First-principles data

3C polytype of SiC (F-43m) with lead substituting for 3.12% of the silicon at a dopant density of 1.5×10²¹ cm⁻³, periodically repeated neutral dopants, lattice constants fixed at the undoped r2SCAN values, no SOC by LAK on r2SCAN geometries (remark: not checked against measurements) => doping-induced shift of the lowest VBM-derived level -0.609 eV, spectral weight of the lowest VBM-derived level 13 %, doping-induced shift of the second-lowest sublevel of the split valence band edge 0.077 eV, spectral weight in the next-to-lowest level arising from valence band edge splitting 83 %
Si3Ge:N (P-4m2, [N] = 1.9×10²⁰ cm⁻³, 0.521% of Si sites), ordered alloy, periodic charge-neutral dopants, site bordering 4 Si, lattice of the undoped alloy from r2SCAN, site point group m, no spin-orbit coupling by LAK on r2SCAN geometries (remark: not checked against measurements) => doping-induced valence-band-edge shift ΔE_v for the lowest split component (majority spin) -0.020 eV, spectral weight of the lowest level of the split valence band edge (majority spin) 57 %, doping-induced shift of the second-lowest level of the split valence band edge (majority spin) 0.051 eV, spectral weight of the second-lowest VBM-derived level (majority spin) 35 %
In2O3 (Ia-3) with Br on 2.08% of the O sites (9.5×10²⁰ cm⁻³), periodic array of neutral dopants, at the undoped r2SCAN lattice, no spin-orbit coupling by TASK on r2SCAN geometries (remark: not checked against measurements) => doping-induced shift of the lowest VBM-derived level -0.113 eV, spectral weight of the lowest VBM-derived level 10 %, doping-induced shift of the second-lowest sublevel of the split valence band edge -0.020 eV, spectral weight in the next-to-lowest level arising from valence band edge splitting 74 %, shift of the third-lowest valence-band-edge sublevel upon doping 0.087 eV, spectral weight of the third-lowest split valence-band-edge level 8 %
Zn2SnO4 (P4122):Cl_O 3.12%, 1.5×10²¹ cm⁻³, periodic array of neutral dopants, site beside 3 Zn and 1 Sn, at the undoped r2SCAN lattice, site symmetry 1, no SOC by TASK on r2SCAN geometries (remark: not checked against measurements) => doping-induced shift of the lowest VBM-derived level -0.152 eV, spectral weight of the lowest VBM-derived level 15 %, doping-induced shift of the second-lowest sublevel of the split valence band edge -0.067 eV, spectral weight in the next-to-lowest level arising from valence band edge splitting 39 %, shift of the third-lowest valence-band-edge sublevel upon doping 0.013 eV, spectral weight of the third-lowest split valence-band-edge level 34 %
Zn2SnO4 (P4122):Cl_O 6.25%, 3.1×10²¹ cm⁻³, periodic array of neutral dopants, site beside 3 Zn and 1 Sn, at the undoped r2SCAN lattice, no spin-orbit coupling by TASK on r2SCAN geometries (remark: not checked against measurements) => doping-induced shift of the lowest VBM-derived level -0.316 eV, spectral weight of the lowest VBM-derived level 8 %, doping-induced shift of the second-lowest sublevel of the split valence band edge -0.241 eV, spectral weight in the next-to-lowest level arising from valence band edge splitting 12 %, shift of the third-lowest valence-band-edge sublevel upon doping -0.170 eV, spectral weight of the third-lowest split valence-band-edge level 7 %
cubic SrTiO3 (Pm-3m) with Sb on 6.25% of the Ti sites (1.0×10²¹ cm⁻³), periodic array of neutral dopants, at the undoped r2SCAN lattice, no spin-orbit coupling by r2SCAN meta-GGA (remark: not checked against measurements; forms that distort the whole host were lower) => doping-induced shift of the lowest VBM-derived level -0.189 eV, spectral weight of the lowest VBM-derived level 17 %, doping-induced shift of the second-lowest sublevel of the split valence band edge -0.051 eV, spectral weight in the next-to-lowest level arising from valence band edge splitting 82 %
Si-doped 2H-MoS2 (P63/mmc) with 2.08% of S sites substituted (7.7×10²⁰ cm⁻³), periodically doped bulk layered solid, neutral dopants, cell held at the pristine r2SCAN+rVV10 size and shape, no spin-orbit interaction by r2SCAN on r2SCAN+rVV10 geometries (remark: not checked against measurements; the valence band edge is ill-defined) => doping-induced shift of the lowest VBM-derived level -0.203 eV, spectral weight of the lowest VBM-derived level 52 %, doping-induced shift of the second-lowest sublevel of the split valence band edge 0.368 eV, spectral weight in the next-to-lowest level arising from valence band edge splitting 46 %